Computed values

transition-state theory on RPBE//r2SCAN+rVV10 predicts that the reaction N-SiHCl2* + NH3 → N-SiHCl(NH2)* + HCl (co-reactant's ligand exchange; following N-H* + SiHCl3 → N-SiHCl2* + HCl; the grafted Si is bonded to one NH of the surface) on β-phase Si$_{3}$N$_{4}$(0001) with surface group densities of 6.0 nm⁻² (NH$_{2}$) and 6.0 nm⁻² (NH) (1.50 nm² surface cell) (remark: r2SCAN+rVV10 missed its lab check on barriers; the products lie above the transition state) has a log₁₀ of the rate of crossing the barrier from the gas, per free site, in s⁻¹, at p = 1 Torr and T = 100 °C of -2.7, a log₁₀ of the rate of crossing the barrier from the gas, per free site, in s⁻¹, at p = 1 Torr and T = 200 °C of -1.7, a log₁₀ of the rate of crossing the barrier from the gas, per free site, in s⁻¹, at p = 1 Torr and T = 300 °C of -1.0 and a log₁₀ of the rate of crossing the barrier from the gas, per free site, in s⁻¹, at p = 1 Torr and T = 400 °C of -0.5. B2GP-PLYP-D3(BJ)//ωB97X-D3(BJ) gives gaseous InMe(NCO) (name: (isocyanato)(methyl)indium) (remark: not checked against measurements) a vertical ionization energy of 7.93 eV, an adiabatic IE of 6.95 eV, a vertical EA of 1.78 eV, an AEA of 2.24 eV and an E(neutral) − E(anion) at the anion's equilibrium geometry of 2.51 eV. r2SCAN+rVV10 on rescaled rev-vdW-DF2 geometries gives H absorbed interstitially just under the (110) surface of Nb (H: 1.6 at./nm², strongest-binding site 2.15–4.3 Å deep) (remark: the same calculation in rev-vdW-DF2 missed its lab check on pure metals) an absorption energy of H relative to ½ H$_{2}$(g) (negative = exothermic) of -0.54 eV and an energy relative to adsorbed H of 0.50 eV. ωB97M-V//ωB97X-D3(BJ) gives the reaction TaCl$_{4}$(OCH$_{2}$CF$_{3}$)(g) + e⁻ → TaCl$_{4}$⁺(g) + OCH$_{2}$CF$_{3}$(g) + 2e⁻ (remark: not checked against measurements) a thermodynamic threshold (T = 0 K) of 11.18 eV. HSE06 on r2SCAN geometries predicts that a Zn atom (bonded to 5 O; 3.04 Å from the defect) at interstitial H (charge -1; as H on metal; nearest metals Ga at 1.6 Å, Zn at 1.7 Å, In at 2.9 Å, Zn at 3.0 Å and Zn at 3.5 Å) in amorphous InGaZnO4 (remark: such values missed their lab check; a learned potential made the glass; usually not the lowest form at this charge; includes a lasting rearrangement of the glass) has a ⁶⁷Zn quadrupole coupling constant (C_Q) of 20.4 MHz. RPBE//r2SCAN+rVV10 predicts that the reaction O-H* + Hf(NEt2)4 → O-Hf(NEt2)3* + HNEt2 (first ligand exchange) on α-cristobalite SiO$_{2}$(101) with 4.9 Q3 silanols (single Si-OH) per nm² (1.63 nm² surface cell) (remark: not checked against measurements) has an E$_{ads}$ before reaction (negative = bound) of 0.64 eV, a reaction energy from separated reactants to separated products, best site found of -0.65 eV and a reaction energy from separated reactants to adsorbed products, before desorption of 0.23 eV. HSE06 ΔSCF predicts that a C atom (bonded to 1 C at 1.47 Å and 3 Si at 1.79 to 1.82 Å; bonded to the added C; 7.3 Å into the 4H-SiC from the interface) at interstitial C (charge -2; 6.5 Å into the 4H-SiC from the interface) in a stack of SiO2 on 4H-SiC(11-20) (remark: atoms' shifts narrowly missed their lab check; one small model of the interface) has a shift in the carbon 1s core-electron binding energy from its mean inside the pristine 4H-SiC of -1.82 eV. HSE06 predicts that a vacancy of O in HfZrO4 in Pc (an ordered alloy, in its lowest form at each charge) (remark: the supercell may bias an open shell's anisotropy; not checked against measurements) has a change in defect formation energy at -1.5% volumetric strain under hydrostatic deformation, charge state +1, Fermi level at the VBM of -24 meV, a change in defect formation energy at +1.5% volumetric strain under hydrostatic deformation, charge state +1, Fermi level at the VBM of 14 meV, a change in defect formation energy at -2% biaxial strain in the (001) plane for charge state +1, with the Fermi level at the VBM of -98 meV, a change in defect formation energy at +2% biaxial strain in the (001) plane for charge state +1, with the Fermi level at the VBM of 41 meV, a strain-induced shift in formation energy for charge state q = +1 with E$_{F}$ at the valence band maximum, uniaxial stress along [100], ε = -1% of 2 meV and a strain-induced shift in formation energy for charge state q = +1 with E$_{F}$ at the valence band maximum, uniaxial stress along [100], ε = +1% of -4 meV. rev-vdW-DF2 gives the band of the bend of GeH bonded to Ge and two Si (4 modes per cell) at the reacting site before the step H* + H* → H2(g) (at the two atoms of one dimer (Ge-H and Ge-H)) on otherwise bare Si(001)-2×1 (cell area 2.4 nm²) (remark: not checked against measurements) an integrated IR absorption intensity per cell, polarised along the surface normal of 0.3 km/mol. rev-vdW-DF2 gives an ordered monolayer of the thiol C6H5F9S (R-SH → RS* + H*, R = 1H,1H,2H,2H-perfluorohexyl, H* on a surface anion) on clean Cu$_{2}$O(111) surface (packing density 2.15 molecules/nm², 2 per supercell) (remark: this kind of calculation missed its lab check; such tilts were far too large; a non-stoichiometric surface may be more stable; includes a rearrangement of the surface) an average chain tilt angle with respect to the surface normal of 63 °. B2GP-PLYP-D3(BJ)//ωB97X-D3(BJ) gives the gas-phase dissociative ionization e⁻ + Ta(O)Me3 → Ta(O)Me2 + CH3⁺ + 2 e⁻ (remark: not checked against measurements) a thermodynamic threshold (T = 0 K) of 13.26 eV. optB88-vdW//rev-vdW-DF2 gives the reaction Pt(acac)* → Pt* + acac* on Si-terminated PtSi(011) (axes b < a < c) (acac: acetylacetonate) (remark: the same calculation in rev-vdW-DF2 missed its lab check) a transition-state energy relative to the adsorbed reactant of 0.48 eV. transition-state theory on r2SCAN+rVV10 gives the reaction Hf(NEtMe)4 → C12H31HfN4* + H* (by C-H scission; Hf(NEtMe)4 = tetrakis(ethylmethylamido)hafnium) at a full inhibitor layer of trimethoxy(propyl)silane (bound by Si(nPr)(OMe)3 → SiC6H15O3* + ½ H2; 1.9 per nm²) on clean Ru(0001) surface (1.57 nm² surface unit cell, gas-phase pressure of 10 Pa) (remark: not checked against measurements; an unconfirmed saddle; assumes that the H is carried off; the inhibitors move aside, over an unknown barrier; with estimated vibrations) a log10 of the net turnover frequency in s⁻¹ at 150 °C, neglecting competing reactions of -7.6, a log10 of the net turnover frequency in s⁻¹ at 250 °C, neglecting competing reactions of -7.5 and a log10 of the net turnover frequency in s⁻¹ at 350 °C, neglecting competing reactions of -7.4. RPBE//r2SCAN+rVV10 predicts that the reaction Cl* + H* → HCl(g) (recombinative desorption) at neighbouring atoms of two dimers in one row (Si-Cl and Si-H) on (001)-(2×1) surface of Si$_{0.5}$Ge$_{0.5}$, hydrogen-terminated away from the reaction site (2.46 nm² surface cell) (remark: r2SCAN+rVV10 missed its lab check on barriers; one random arrangement of the alloy) has a forward activation energy of 2.78 eV, an activation energy of the reverse reaction starting from the adsorbed products of -0.04 eV and an overall activation energy, largest rise from any state to a later one, with desorption included of 2.81 eV. r2SCAN-D4//ωB97X-D3(BJ) predicts that the gas-phase ion-pair formation e⁻ + nBu → C2H5⁻ + C2H4⁺ + e⁻ (parent molecule: butyl radical) (remark: not checked against measurements) has a thermodynamic threshold (T = 0 K) of 11.59 eV. ωB97M-V//ωB97X-D3(BJ) gives gaseous B(OiPr)2 (name: diisopropoxoboron) a B 2s character of the excess-electron orbital in the relaxed anion of 37 %, a B 2p character of the excess-electron orbital in the relaxed anion of 34 %, an O 2p character of the excess-electron orbital in the relaxed anion of 10 %, a residual weight of the relaxed anion's extra-electron orbital after projecting out the occupied free-atom shells of 12 % and a root-mean-square (RMS) radius of the orbital occupied by the extra electron in the geometry-optimized anion of 1.8 Å.